First-principles data

Ge5Pb (P2_1, No. 4), (001) biaxial strain, ε = -1%
functional: PBEsol
remark: doubtful
strain energy: 1.681 meV atom⁻¹